Simulation summary

PBE gives a (110) film of TiN (titanium mononitride) (about 9 Å thick, with Ta for the outermost Ti) a work function of 4.2 eV.

r2SCAN gives iodine replacing selenium (I<sub>Se</sub>) in a sheet of SnSeTe (25% I) (remark: doubtful) a work function of 5.2 eV.